Relaxed structures from a DFT study of these cases:
- bis(ethylcyclopentadienyl)ruthenium adsorbed on a full inhibitor layer of ethanol (bound by EtOH + OH* → C2H5O* + H2O; 3.4 per nm²) on amorphous MoO3 with 4.1 OH per nm² (a model of molybdenum's native oxide)
- the reaction Ru(EtCp)2 → C14H17Ru* + H* (by C-H scission; Ru(EtCp)2 = bis(ethylcyclopentadienyl)ruthenium) at a full inhibitor layer of ethanol (bound by EtOH + OH* → C2H5O* + H2O; 3.4 per nm²) on amorphous MoO3 with 4.1 OH per nm² (a model of molybdenum's native oxide)
- the reaction O-H* + Ru(EtCp)2 → O-Ru(EtCp)* + EtCpH (Ru(EtCp)2 = bis(ethylcyclopentadienyl)ruthenium) at a full inhibitor layer of ethanol (bound by EtOH + OH* → C2H5O* + H2O; 3.4 per nm²) on amorphous MoO3 with 4.1 OH per nm² (a model of molybdenum's native oxide)
- the reaction [C2H5O]* + Ru(EtCp)2 → EtCp* + [C2H5O]Ru(EtCp) (Ru(EtCp)2 = bis(ethylcyclopentadienyl)ruthenium) at a full inhibitor layer of ethanol (bound by EtOH + OH* → C2H5O* + H2O; 3.4 per nm²) on amorphous MoO3 with 4.1 OH per nm² (a model of molybdenum's native oxide)
- bis(ethylcyclopentadienyl)ruthenium adsorbed on a full inhibitor layer of ethanol (bound by EtOH + OH* → C2H5O* + H2O; 3.4 per nm²), less one molecule per cell, on amorphous MoO3 with 4.1 OH per nm² (a model of molybdenum's native oxide)
- the reaction Ru(EtCp)2 → C14H17Ru* + H* (by C-H scission; Ru(EtCp)2 = bis(ethylcyclopentadienyl)ruthenium) at a full inhibitor layer of ethanol (bound by EtOH + OH* → C2H5O* + H2O; 3.4 per nm²), less one molecule per cell, on amorphous MoO3 with 4.1 OH per nm² (a model of molybdenum's native oxide)
- the reaction O-H* + Ru(EtCp)2 → O-Ru(EtCp)* + EtCpH (Ru(EtCp)2 = bis(ethylcyclopentadienyl)ruthenium) at a full inhibitor layer of ethanol (bound by EtOH + OH* → C2H5O* + H2O; 3.4 per nm²), less one molecule per cell, on amorphous MoO3 with 4.1 OH per nm² (a model of molybdenum's native oxide)
- the reaction [C2H5O]* + Ru(EtCp)2 → EtCp* + [C2H5O]Ru(EtCp) (Ru(EtCp)2 = bis(ethylcyclopentadienyl)ruthenium) at a full inhibitor layer of ethanol (bound by EtOH + OH* → C2H5O* + H2O; 3.4 per nm²), less one molecule per cell, on amorphous MoO3 with 4.1 OH per nm² (a model of molybdenum's native oxide)

They can include metastable forms and reference structures, such as a clean host or a free molecule. Learned potentials proposed many of the starting structures, and made any amorphous part.

A slab (C24H44Mo24O75Ru), relaxed in r2SCAN+rVV10 with the first 43 atoms held:
168
Lattice="13 0 0 -6.5 11.2583 0 0 0 30" pbc="T T F"
O -2.151 4.494 6
O -0.95 9.185 7.229
O 8.567 1.091 7.396
Mo -2.117 4.834 7.626
O -1.539 6.527 7.747
O 6.435 5.624 7.984
O 9.152 5.327 8.115
O -0.499 4.087 8.322
O 10.257 3.019 8.43
O 5.813 8.746 8.506
O 2.169 2.164 8.592
O 3.189 4.625 8.637
Mo -1.074 8.255 8.609
O 0.763 7.199 8.722
Mo 8.963 1.84 8.828
O 2.924 8.847 8.979
O 7.749 3.328 9.081
Mo 7.602 5.463 9.164
O -2.623 8.65 9.317
O 4.824 2.537 9.488
Mo 2.947 3.269 9.6
O 0.022 9.267 9.84
O 9.829 0.616 9.915
O -0.38 1.605 9.937
O 7.693 7.056 9.885
Mo 1.635 8.255 9.87
Mo -0.291 3.282 9.985
O -5.095 9.765 10.029
O 7.378 1.193 10.089
Mo 6.277 8.704 10.109
O -2.503 11.09 10.23
Mo 6.331 2.698 10.397
O 1.331 3.843 10.587
O 6.424 4.612 10.554
O -1.199 6.78 10.633
O 5.244 7.024 10.683
O 5.21 9.742 10.908
Mo -3.538 9.984 10.949
O 9.081 5.018 10.977
O -1.529 3.874 11.064
O 2.178 7.141 11.236
O 3.85 4.557 11.278
O 2.118 9.838 11.312
O 3.014 2.061 11.467
Mo 9.027 0.248 11.625
O 9.085 2.457 11.694
Mo 4.901 5.769 11.886
O -2.735 8.571 11.974
O 5.972 2.462 12.059
Mo 9.671 4.041 12.288
Mo -1.502 7.234 12.257
O -4.081 10.903 12.35
O 7.012 8.251 12.442
O 10.317 0.19 12.681
O 0.169 7.763 12.713
O 7.535 0.542 12.817
O -2.116 5.737 12.95
O 0.846 1.979 13.139
O 6.144 5.131 13.076
O 3.933 6.668 13.086
Mo 2.75 1.708 13.151
Mo 1.993 7.241 13.222
O 11.077 3.028 13.516
O 4.572 0.757 13.572
O 8.594 4.381 13.622
O 3.312 3.114 13.883
Mo 6.29 1.215 13.954
O 1.548 5.938 14.21
Mo 7.063 8.371 14.169
O 2.335 8.592 14.172
Mo -0.604 2.141 14.31
O -1.725 8.034 14.388
O 6.498 2.88 14.644
O -4.541 9.258 14.652
O 5.624 9.185 14.838
H -2.166 10.672 14.825
O 11.912 0.558 14.932
Mo 6.741 4.842 14.881
O 7.277 6.689 14.897
O 2.295 0.793 15
O 6.583 0.24 15.296
O -0.1 3.057 15.635
O 9.129 1.846 15.729
O 5.282 5.03 15.666
H -1.16 5.685 15.699
O -2.348 10.322 15.721
H -2.57 4.69 16.043
Mo -2.098 8.314 16.051
H 1.301 9.657 16.201
O 3.233 10.277 16.173
O 7.899 4.421 16.325
C -1.958 5.509 16.427
Mo 5.026 10.355 16.449
Mo -4.197 10.948 16.398
O -2.847 6.665 16.474
H 2.556 6.06 16.649
O -5.911 10.594 16.652
H 2.488 8.468 16.775
C 2.193 9.52 16.805
O -0.64 8.304 16.903
Mo 8.417 2.732 16.987
H 3.201 3.484 16.962
O -3.65 9.076 17.211
H 4.987 1.619 17.38
O 5.147 9.002 17.45
C 2.405 5.485 17.549
H 5.968 0.163 17.583
O 11.471 0.484 17.659
O 2.719 0.647 17.729
C 2.747 4.112 17.715
H 0.177 1.603 17.841
O 6.959 1.946 17.768
H -0.73 4.392 17.761
C -1.407 5.246 17.801
H 6.079 6.546 17.768
H 8.436 7.335 17.812
C 5.783 1.165 17.974
H -0.834 6.107 18.146
O 9.584 2.95 18.199
C -4.43 8.349 18.192
C 1.995 9.998 18.228
H 7.592 8.83 18.251
H 1.81 11.073 18.26
C -0.657 1.267 18.463
H -2.211 5.029 18.503
H 1.125 9.486 18.643
H 11.761 2.143 18.758
H 6.464 4.069 18.805
C 1.82 5.942 18.77
C 5.805 6.212 18.755
H 2.866 9.775 18.846
C 2.372 3.719 19.034
H 1.447 6.939 18.957
Ru 3.856 5.317 19.189
C 6 4.907 19.298
H -6.109 10.86 19.348
C 5.43 1.148 19.441
H -2.747 7.859 19.441
H 2.502 2.733 19.456
C -3.721 8.346 19.523
H 4.551 0.516 19.581
H 4.842 8.03 19.612
C -0.178 0.478 19.661
C 1.795 4.851 19.702
C 5.137 7.001 19.74
H 5.186 2.152 19.792
H -3.576 9.364 19.891
H 6.254 0.746 20.033
H -4.321 7.793 20.249
H 11.98 0.153 20.275
H 0.474 1.107 20.27
H -0.467 3.55 20.624
C 5.447 4.893 20.617
H -0.851 5.265 20.554
C 4.91 6.191 20.899
C -0.276 4.515 21.098
C 1.216 4.852 21.081
H 5.444 4.054 21.297
H 2.677 7.761 21.287
H 1.372 5.831 21.542
H 1.764 4.128 21.693
H 4.046 8.749 21.79
H -0.655 4.472 22.121
C 3.436 7.885 22.061
C 4.289 6.628 22.188
H 3.689 5.806 22.59
H 5.086 6.806 22.921
H 2.936 8.115 23.003

A slab (C24H44Mo24O75Ru), relaxed in r2SCAN+rVV10 with the first 43 atoms held:
168
Lattice="13 0 0 -6.5 11.2583 0 0 0 30" pbc="T T F"
O -2.151 4.494 6
O -0.95 9.185 7.229
O 8.567 1.091 7.396
Mo -2.117 4.834 7.626
O -1.539 6.527 7.747
O 6.435 5.624 7.984
O 9.152 5.327 8.115
O -0.499 4.087 8.322
O 10.257 3.019 8.43
O 5.813 8.746 8.506
O 2.169 2.164 8.592
O 3.189 4.625 8.637
Mo -1.074 8.255 8.609
O 0.763 7.199 8.722
Mo 8.963 1.84 8.828
O 2.924 8.847 8.979
O 7.749 3.328 9.081
Mo 7.602 5.463 9.164
O -2.623 8.65 9.317
O 4.824 2.537 9.488
Mo 2.947 3.269 9.6
O 0.022 9.267 9.84
O 9.829 0.616 9.915
O -0.38 1.605 9.937
O 7.693 7.056 9.885
Mo 1.635 8.255 9.87
Mo -0.291 3.282 9.985
O -5.095 9.765 10.029
O 7.378 1.193 10.089
Mo 6.277 8.704 10.109
O -2.503 11.09 10.23
Mo 6.331 2.698 10.397
O 1.331 3.843 10.587
O 6.424 4.612 10.554
O -1.199 6.78 10.633
O 5.244 7.024 10.683
O 5.21 9.742 10.908
Mo -3.538 9.984 10.949
O 9.081 5.018 10.977
O -1.529 3.874 11.064
O 2.178 7.141 11.236
O 3.85 4.557 11.278
O 2.118 9.838 11.312
O 3.016 2.062 11.469
Mo 9.031 0.247 11.627
O 9.089 2.457 11.695
Mo 4.899 5.771 11.888
O -2.732 8.573 11.976
O 5.973 2.46 12.059
Mo 9.673 4.042 12.287
Mo -1.501 7.233 12.257
O 7.027 8.256 12.439
O -4.08 10.902 12.351
O 10.321 0.188 12.682
O 0.168 7.764 12.713
O 7.54 0.544 12.818
O -2.115 5.736 12.95
O 0.847 1.969 13.141
O 6.146 5.144 13.069
O 3.929 6.671 13.09
Mo 2.753 1.706 13.151
Mo 1.996 7.245 13.223
O 11.082 3.025 13.518
O 4.569 0.759 13.576
O 8.596 4.379 13.622
O 3.305 3.115 13.886
Mo 6.291 1.213 13.954
O 1.546 5.951 14.221
Mo 7.074 8.37 14.167
O 2.331 8.604 14.164
Mo -0.601 2.137 14.311
O -1.723 8.03 14.394
O 6.504 2.87 14.65
O -4.534 9.262 14.657
O 5.628 9.185 14.832
H -2.165 10.671 14.83
O 11.913 0.556 14.939
Mo 6.745 4.84 14.879
O 7.287 6.697 14.899
O 2.292 0.793 15.009
O 6.582 0.231 15.293
O -0.092 3.056 15.634
O 9.142 1.848 15.742
O 5.289 5.033 15.669
H -1.171 5.683 15.678
O -2.347 10.321 15.726
H -2.577 4.689 16.04
Mo -2.096 8.312 16.056
H 1.293 9.68 16.2
O 3.234 10.269 16.165
O 7.908 4.423 16.337
C -1.959 5.507 16.417
Mo 5.028 10.338 16.439
Mo -4.199 10.943 16.4
O -2.844 6.663 16.483
H 2.618 6.048 16.627
O -5.912 10.583 16.659
H 2.463 8.467 16.754
C 2.187 9.524 16.797
H 3.262 3.47 16.943
O -0.638 8.303 16.909
Mo 8.417 2.736 16.992
O -3.646 9.071 17.217
H 4.991 1.558 17.374
O 5.142 8.98 17.437
C 2.452 5.468 17.522
H 6.013 0.135 17.595
O 11.466 0.46 17.661
O 2.716 0.636 17.738
C 2.794 4.095 17.689
H -0.709 4.386 17.728
H 0.167 1.59 17.822
O 6.952 1.948 17.766
C -1.388 5.238 17.782
H 6.145 6.494 17.78
H 8.509 7.326 17.898
C 5.8 1.136 17.975
H -0.815 6.101 18.124
O 9.571 2.958 18.217
C -4.407 8.365 18.224
H 7.594 8.805 18.246
C 2.007 9.992 18.225
H 1.839 11.069 18.269
C -0.664 1.256 18.45
H -2.182 5.014 18.494
H 1.131 9.49 18.643
H 11.751 2.133 18.739
C 1.851 5.923 18.735
C 5.856 6.181 18.771
H 2.879 9.751 18.835
H 6.498 4.033 18.868
H 1.476 6.92 18.918
C 2.405 3.699 19.003
Ru 3.889 5.302 19.177
C 6.031 4.884 19.337
H -6.108 10.861 19.346
C 5.443 1.123 19.441
H 2.53 2.711 19.422
H -2.721 8.015 19.516
H 4.582 0.468 19.588
H 4.887 8.019 19.572
C -3.715 8.467 19.561
C -0.177 0.481 19.654
C 1.817 4.829 19.663
C 5.173 6.992 19.726
H 5.172 2.123 19.782
H -3.614 9.51 19.869
H 6.278 0.751 20.039
H 11.985 0.162 20.276
H 0.478 1.117 20.255
H -4.3 7.935 20.315
H -0.818 5.296 20.522
H -0.471 3.572 20.564
C 5.453 4.896 20.644
C 4.922 6.203 20.893
C 1.239 4.831 21.042
C -0.26 4.525 21.053
H 2.665 7.766 21.208
H 5.429 4.066 21.336
H 1.413 5.803 21.512
H 1.771 4.09 21.648
H 4.021 8.774 21.705
C 3.413 7.913 21.989
H -0.638 4.475 22.076
C 4.271 6.665 22.16
H 3.671 5.847 22.57
H 5.055 6.864 22.901
H 2.899 8.163 22.918

A slab (C10H26Mo24O75), relaxed in r2SCAN+rVV10 with the first 43 atoms held:
135
Lattice="13 0 0 -6.5 11.2583 0 0 0 27.5" pbc="T T F"
O -2.151 4.494 6
O -0.95 9.185 7.229
O 8.567 1.091 7.396
Mo -2.117 4.834 7.626
O -1.539 6.527 7.747
O 6.435 5.624 7.984
O 9.152 5.327 8.115
O -0.499 4.087 8.322
O 10.257 3.019 8.43
O 5.813 8.746 8.506
O 2.169 2.164 8.592
O 3.189 4.625 8.637
Mo -1.074 8.255 8.609
O 0.763 7.199 8.722
Mo 8.963 1.84 8.828
O 2.924 8.847 8.979
O 7.749 3.328 9.081
Mo 7.602 5.463 9.164
O -2.623 8.65 9.317
O 4.824 2.537 9.488
Mo 2.947 3.269 9.6
O 0.022 9.267 9.84
O 9.829 0.616 9.915
O -0.38 1.605 9.937
O 7.693 7.056 9.885
Mo 1.635 8.255 9.87
Mo -0.291 3.282 9.985
O -5.095 9.765 10.029
O 7.378 1.193 10.089
Mo 6.277 8.704 10.109
O -2.503 11.09 10.23
Mo 6.331 2.698 10.397
O 1.331 3.843 10.587
O 6.424 4.612 10.554
O -1.199 6.78 10.633
O 5.244 7.024 10.683
O 5.21 9.742 10.907
Mo -3.538 9.984 10.949
O 9.081 5.018 10.977
O -1.529 3.874 11.064
O 2.178 7.141 11.236
O 3.85 4.557 11.278
O 2.118 9.838 11.312
O 3.013 2.054 11.465
Mo 9.03 0.248 11.63
O 9.078 2.455 11.692
Mo 4.898 5.771 11.885
O -2.736 8.568 11.973
O 5.975 2.468 12.061
Mo 9.674 4.039 12.285
Mo -1.506 7.226 12.258
O 7.035 8.284 12.417
O -4.072 10.901 12.354
O 10.321 0.187 12.686
O 0.157 7.772 12.72
O 7.542 0.545 12.84
O -2.104 5.717 12.941
Mo 2.739 1.702 13.149
O 0.837 1.945 13.123
O 6.154 5.146 13.071
O 3.931 6.666 13.084
Mo 1.987 7.243 13.222
O 11.058 3.003 13.512
O 4.59 0.774 13.587
O 8.604 4.387 13.621
O 3.288 3.111 13.883
Mo 6.299 1.247 13.964
Mo 7.089 8.401 14.145
O 1.538 5.947 14.212
O 2.335 8.6 14.16
Mo -0.594 2.164 14.314
O -1.777 7.975 14.397
O 6.535 2.928 14.628
O -4.509 9.267 14.635
O 5.659 9.228 14.816
H -2.142 10.659 14.819
Mo 6.763 4.868 14.872
O 7.297 6.711 14.853
O 2.299 0.78 15.001
O 11.937 0.634 15.054
O 6.603 0.326 15.341
O -0.048 3.169 15.556
O 5.308 5.062 15.659
H -1.108 5.665 15.709
O -2.318 10.311 15.715
Mo -2.05 8.3 16.072
H 1.348 9.694 16.101
O 3.292 10.275 16.138
O 9.211 1.926 16.208
O 7.918 4.524 16.319
H -2.436 4.66 16.27
Mo -4.165 10.932 16.397
C -1.808 5.513 16.536
Mo 5.072 10.287 16.495
O -2.717 6.65 16.624
O -5.87 10.533 16.675
O -0.544 8.348 16.826
H 2.477 8.518 16.803
C 2.204 9.577 16.757
O -3.595 9.066 17.221
Mo 8.383 2.958 17.265
O 5.118 8.887 17.428
H 0.019 1.703 17.514
H 5.922 0.456 17.563
O 2.749 0.638 17.72
H 4.878 1.88 17.676
H -0.393 4.478 17.73
O 11.52 0.333 17.79
C -1.084 5.315 17.842
H 8.38 7.392 17.843
O 6.854 2.243 17.961
C 5.732 1.372 18.127
H -0.497 6.2 18.094
C 1.939 10.147 18.132
H 1.732 11.216 18.071
C -4.341 8.367 18.248
C -0.727 1.438 18.267
H 11.57 2.27 18.362
H 7.751 8.944 18.429
O 9.432 3.355 18.54
H 1.064 9.645 18.548
H -1.786 5.094 18.646
H 2.787 9.993 18.8
H -2.598 7.656 19.293
H 0.62 0.272 19.476
C -3.503 8.231 19.494
C -0.081 1.099 19.591
C 5.503 1.101 19.592
H 4.62 0.469 19.696
H -3.222 9.211 19.884
H 6.359 0.586 20.031
H 0.474 1.966 19.952
H 5.33 2.028 20.138
H 12.166 0.833 20.333
H -4.074 7.705 20.262

A slab (C24H44Mo24O75Ru), relaxed in r2SCAN+rVV10 with the first 43 atoms held:
168
Lattice="13 0 0 -6.5 11.2583 0 0 0 30" pbc="T T F"
O -2.151 4.494 6
O -0.95 9.185 7.229
O 8.567 1.091 7.396
Mo -2.117 4.834 7.626
O -1.539 6.527 7.747
O 6.435 5.624 7.984
O 9.152 5.327 8.115
O -0.499 4.087 8.322
O 10.257 3.019 8.43
O 5.813 8.746 8.506
O 2.169 2.164 8.592
O 3.189 4.625 8.637
Mo -1.074 8.255 8.609
O 0.763 7.199 8.722
Mo 8.963 1.84 8.828
O 2.924 8.847 8.979
O 7.749 3.328 9.081
Mo 7.602 5.463 9.164
O -2.623 8.65 9.317
O 4.824 2.537 9.488
Mo 2.947 3.269 9.6
O 0.022 9.267 9.84
O 9.829 0.616 9.915
O -0.38 1.605 9.937
O 7.693 7.056 9.885
Mo 1.635 8.255 9.87
Mo -0.291 3.282 9.985
O -5.095 9.765 10.029
O 7.378 1.193 10.089
Mo 6.277 8.704 10.109
O -2.503 11.09 10.23
Mo 6.331 2.698 10.397
O 1.331 3.843 10.587
O 6.424 4.612 10.554
O -1.199 6.78 10.633
O 5.244 7.024 10.683
O 5.21 9.742 10.908
Mo -3.538 9.984 10.949
O 9.081 5.018 10.977
O -1.529 3.874 11.064
O 2.178 7.141 11.236
O 3.85 4.557 11.278
O 2.118 9.838 11.312
O 3.011 2.063 11.454
Mo 9.006 0.26 11.614
O 9.072 2.456 11.673
Mo 4.885 5.784 11.883
O -2.702 8.582 12.028
O 5.996 2.481 12.062
Mo 9.675 4.033 12.288
Mo -1.5 7.219 12.261
O -4.098 10.906 12.329
O 7.124 8.254 12.362
O 10.346 0.211 12.613
O 0.161 7.784 12.702
O 7.575 0.546 12.928
O -2.123 5.71 12.931
O 6.201 5.233 13.013
Mo 2.763 1.714 13.145
O 3.905 6.656 13.102
O 0.873 1.973 13.153
Mo 1.944 7.117 13.213
O 4.592 0.78 13.451
O 11.051 2.961 13.527
O 8.605 4.331 13.646
Mo 6.231 1.268 13.943
O 3.332 3.124 13.869
O 1.437 5.677 13.942
Mo 7.264 8.321 14.091
Mo -0.549 2.202 14.351
O 2.183 8.304 14.396
O -4.357 9.238 14.537
H 3.155 11.065 14.45
O 6.396 3.006 14.565
O -1.578 7.777 14.615
Mo 6.728 4.863 14.84
O 7.518 6.629 14.806
O 5.843 9.102 14.822
O 2.424 0.766 14.994
O 12.087 0.681 15.139
H 8.996 1.913 15.268
O 6.441 0.492 15.42
H -2.01 5.35 15.538
O 5.242 5.283 15.476
H 1.834 10.534 15.505
C 2.797 11.044 15.475
O -0.039 3.268 15.566
O -2.156 10.203 15.764
C 9.228 1.192 16.058
H 0.847 6.386 16.094
Mo -1.66 8.402 16.221
O 3.699 10.219 16.186
H 9.45 5.84 16.253
H 3.32 7.427 16.319
Mo -3.854 10.797 16.274
H 10.193 1.474 16.477
O 7.609 4.481 16.483
C -2.513 5.586 16.484
H 3.282 4.259 16.59
Mo 5.471 10.081 16.634
O -5.648 10.36 16.59
H 2.66 2.617 16.728
H 8.473 1.283 16.838
H 5.101 2.513 16.905
O -0.1 8.717 16.931
C 1.44 6.411 16.995
H 10.027 3.576 17.054
O -1.87 6.726 17.055
C 2.739 6.981 17.108
O -3.447 8.852 17.182
C 3.172 3.413 17.266
H 7.833 7.719 17.313
H -0.348 1.923 17.493
C -2.436 4.436 17.456
O 5.419 8.633 17.497
H -1.401 4.133 17.611
O 2.979 0.419 17.677
C 4.516 2.924 17.738
O 11.87 0.089 17.996
C -4.339 8.032 17.958
H 2.553 3.712 18.113
H -0.26 10.74 18.062
H 2.434 10.893 18.093
C -0.374 1.24 18.348
O 5.247 4.04 18.325
Mo 7.092 4.135 18.267
C 1.012 5.932 18.263
H -3.787 7.142 18.26
H 10.124 4.707 18.421
Ru 1.342 8.11 18.391
H 4.433 2.153 18.504
H 0.083 5.428 18.47
C 3.119 6.855 18.474
H 0.654 0.922 18.553
C 1.784 10.313 18.727
O 7.743 2.651 18.772
H 4.059 7.187 18.884
H -5.428 9.649 18.907
C 0.326 10.606 18.972
C 2.064 6.198 19.196
C -4.868 8.756 19.177
H -2.03 9.097 19.158
H 10.962 2.179 19.347
O 7.606 5.363 19.318
H 6.697 0.255 19.584
C -1.006 1.894 19.557
H 7.462 8.077 19.708
H -0.445 2.793 19.822
C -0.03 9.354 19.753
C 2.267 9.498 19.765
H -1.234 6.84 19.946
H -4.063 9.043 19.852
H 3.304 9.342 20.022
C -1.435 8.982 20.07
H 12.001 1.216 20.412
C 1.129 8.891 20.404
H 2.173 4.608 20.554
C 2.116 5.702 20.606
C -1.623 7.585 20.643
H -2.679 7.369 20.813
H -1.842 9.734 20.763
H 4.242 5.914 20.96
H 1.167 5.92 21.108
H 1.164 8.192 21.226
C 3.298 6.218 21.416
H 3.299 7.307 21.485
H -1.106 7.468 21.598
H 3.273 5.818 22.43

A slab (C17H34Mo24O75Ru), relaxed in r2SCAN+rVV10 with the first 43 atoms held:
151
Lattice="13 0 0 -6.5 11.2583 0 0 0 30" pbc="T T F"
O -2.151 4.494 6
O -0.95 9.185 7.229
O 8.567 1.091 7.396
Mo -2.117 4.834 7.626
O -1.539 6.527 7.747
O 6.435 5.624 7.984
O 9.152 5.327 8.115
O -0.499 4.087 8.322
O 10.257 3.019 8.43
O 5.813 8.746 8.506
O 2.169 2.164 8.592
O 3.189 4.625 8.637
Mo -1.074 8.255 8.609
O 0.763 7.199 8.722
Mo 8.963 1.84 8.828
O 2.924 8.847 8.979
O 7.749 3.328 9.081
Mo 7.602 5.463 9.164
O -2.623 8.65 9.317
O 4.824 2.537 9.488
Mo 2.947 3.269 9.6
O 0.022 9.267 9.84
O 9.829 0.616 9.915
O -0.38 1.605 9.937
O 7.693 7.056 9.885
Mo 1.635 8.255 9.87
Mo -0.291 3.282 9.985
O -5.095 9.765 10.029
O 7.378 1.193 10.089
Mo 6.277 8.704 10.109
O -2.503 11.09 10.23
Mo 6.331 2.698 10.397
O 1.331 3.843 10.587
O 6.424 4.612 10.554
O -1.199 6.78 10.633
O 5.244 7.024 10.683
O 5.21 9.742 10.908
Mo -3.538 9.984 10.949
O 9.081 5.018 10.977
O -1.529 3.874 11.064
O 2.178 7.141 11.236
O 3.85 4.557 11.278
O 2.118 9.838 11.312
O 3.008 2.064 11.433
Mo 9.013 0.256 11.626
O 9.078 2.446 11.663
Mo 4.893 5.779 11.885
O -2.718 8.565 12.002
O 5.997 2.494 12.063
Mo 9.675 4.024 12.278
Mo -1.525 7.198 12.264
O -4.097 10.912 12.323
O 7.116 8.261 12.389
O 10.325 0.191 12.662
O 0.14 7.732 12.774
O 7.566 0.547 12.906
O -2.116 5.668 12.913
O 6.196 5.248 13.04
Mo 2.746 1.732 13.128
O 0.846 1.979 13.121
O 3.878 6.635 13.093
Mo 1.894 6.951 13.175
O 4.585 0.817 13.45
O 11.031 2.927 13.529
O 8.607 4.327 13.637
O 1.4 5.409 13.602
Mo 6.234 1.281 13.932
O 3.294 3.152 13.851
Mo 7.287 8.319 14.116
Mo -0.557 2.192 14.342
O -1.831 7.778 14.477
O -4.338 9.241 14.545
O 6.416 3.01 14.558
O 2.15 7.95 14.625
H 9.69 0.16 14.752
O 7.559 6.624 14.824
O 2.388 0.773 14.914
Mo 6.775 4.854 14.857
O 5.893 9.121 14.885
O 12.083 0.687 15.171
O 6.471 0.502 15.403
O -0.049 3.285 15.535
O 5.306 5.278 15.537
O -2.128 10.277 15.625
H 1.873 10.591 15.614
H -1.973 5.327 15.685
C 2.821 11.116 15.734
H 2.917 5 16.016
Mo -1.636 8.484 16.032
H 8.507 1.778 16.216
Mo -3.802 10.886 16.248
O 3.74 10.174 16.271
H 9.518 5.919 16.387
O 0.061 8.787 16.371
O 7.69 4.422 16.464
Ru 1.671 7.51 16.489
C -2.438 5.684 16.612
O -5.563 10.426 16.628
C 9.185 1.047 16.66
Mo 5.544 10.108 16.674
H 10.151 1.53 16.812
C 2.547 5.617 16.822
H 0.392 5.04 16.89
O -1.763 6.879 17.012
O -3.297 9.009 17.178
C 1.188 5.646 17.293
H 10.19 3.728 17.397
H 4.304 6.878 17.398
H -0.522 2.046 17.487
C 3.273 6.601 17.546
H 7.96 7.961 17.529
O 3.096 0.614 17.56
H 8.786 0.757 17.632
O 5.565 8.681 17.569
C -2.339 4.659 17.715
O 11.95 0.133 18.009
H -1.299 4.439 17.955
C -4.126 8.238 18.063
H 2.782 3.274 18.242
C -0.372 1.343 18.311
Mo 7.201 4.251 18.29
H -3.586 7.327 18.311
H 0.699 1.119 18.367
C 1.104 6.608 18.353
O 5.408 3.877 18.485
C 2.374 7.24 18.49
H 4.809 1.904 18.575
H -2.831 5.007 18.627
H 1.242 9.764 18.722
H 0.192 6.898 18.851
O 8.086 3.018 19.037
H 3.601 8.874 19.005
C 4.677 2.823 19.148
O 7.549 5.708 19.09
H -5.016 9.917 19.1
C 3.22 3.201 19.236
C -4.448 9.012 19.32
C 2.733 8.355 19.415
H 11.038 2.126 19.542
C -0.896 1.901 19.615
C 1.597 9.341 19.664
H 2.687 2.422 19.784
H 3.094 4.153 19.754
H -3.532 9.292 19.844
H -0.365 2.824 19.855
H 7.951 8.378 19.973
H 5.118 2.692 20.14
H 0.748 8.865 20.159
H 1.934 10.16 20.301
H 12.257 1.191 20.429
H 3.065 7.917 20.365
